First-principles data

Crystal & Case & Method & Remark & Energy of the molecule beside the bond before it reacts (relative to the free gas and the empty glass) [eV] \\
\hline
amorphous Si₃₆N₂₂C₂₈H₅₄ (SiCN:H, [H] = 39 at.%) & reaction Si-C + NH3 → Si-NH2 + H-C of one molecule with one Si-C bond, one bond chosen for a low TS, 1.96 Å long, coordination 1 N + 3 C at the attacked Si and 1 H + 3 Si at the leaving C, angles to the bond at that C 102°, 111°, 121° & r2SCAN+rVV10 & not checked against measurements; the glass is a bond-switching model & -0.38 \\
low-k organosilicate glass (SiCOH) with a 2:3 CH3:Si ratio (Si₂₇C₁₈O₄₅H₅₄ supercell) & reaction Si-O + HBr → Si-Br + H-O of one molecule with one Si-O bond, at one Si–O–Si linkage of 140°, 1.63 Å breaking bond selected for a low-energy saddle point, target Si bonded to 3 O and 1 C, leaving O to 2 Si & PBE0-D3(BJ) on r2SCAN+rVV10 geometries & not checked against measurements; the glass is a bond-switching model & -0.38 \\
Si₂₈B₆P₄O₇₅ model of BPSG with three B and two P for every 14 Si & reaction P=O + HF → P(F)-OH of one molecule with one P=O bond, at one 1.45 Å bond picked as typical, with the attacked P bonded to O at 1.45, O at 1.57, O at 1.57 and O at 1.58 Å, and the double bond's O to P at 1.45 Å, the 2nd of 2 such & r2SCAN on r2SCAN+rVV10 geometries & not checked against measurements; the glass is a bond-switching model & -0.75 \\
SiN:H (amorphous, H content 20 at.%, model Si₄₄N₆₂H₂₆) & reaction Si-H + H2 → Si-H + H2 of one molecule with one Si-H bond, for one reaction site picked to give a low-energy transition state, where H bonded to 1 Si is displaced from Si bonded to 1 H and 3 N, breaking a 1.49 Å bond & PBE0-D3(BJ) on r2SCAN+rVV10 geometries & not checked against measurements; the glass is a bond-switching model & -0.10 \\
Si₃₆F₈O₆₈ model of FSG (SiOF) containing 7 atom % F & reaction Si-F + HCl → Si-Cl + HF of one molecule with one Si-F bond, at one 1.58 Å bond selected for a low transition-state energy, attacked Si coordinated by F (1.58 Å) and three O (1.60, 1.61 and 1.61 Å), leaving F by 1 Si & PBE0-D3(BJ) on r2SCAN+rVV10 geometries & not checked against measurements; the glass is a bond-switching model & -0.19 \\
Si₃₀C₁₀O₅₅H₃₀ model of organosilicate glass (SiCOH) with a methyl-to-silicon ratio of 1:3 & reaction Si-CH3 + HCl → Si-Cl + CH4 of one molecule with one Si-CH3 bond, single typical site: bond length 1.83 Å, Si under attack with 3 O and 1 C neighbors, departing C with 3 H and 1 Si neighbors and angles to the bond of 109°, 111° and 112° & r2SCAN+rVV10 & not checked against measurements; the glass is a bond-switching model & -0.25 \\
SiOCN glass (H atomic fraction 11%, model stoichiometry Si₄₀O₄₀N₁₈C₁₀H₁₄) & reaction Si-N + NH3 → Si-NH2 + H-N of one molecule with one Si-N bond, at a single typical bond 1.77 Å long, where the attacked Si has 1 Si–O, 2 Si–N and 1 Si–C bonds and the leaving N has 3 N–Si bonds, the reacting one at 107° and 122° to the others & PBE0-D3(BJ) on r2SCAN+rVV10 geometries & not checked against measurements; the glass is a bond-switching model; other bonds change too & 1.47 \\
hydrogenated amorphous Si network (H₁₂Si₁₀₈) in which 10% of the atoms are H & reaction Si-Si + H2O → Si-OH + H-Si of one molecule with one Si-Si bond, reaction at one typical bond 2.37 Å long, with 4 Si around the attacked silicon and 4 Si around the outgoing one, whose remaining bonds lie 90°, 96° and 116° from the reacting bond & rev-vdW-DF2 on r2SCAN+rVV10 geometries & not checked against measurements; a learned potential made the glass; some cells of the glass have a lower form & 1.33 \\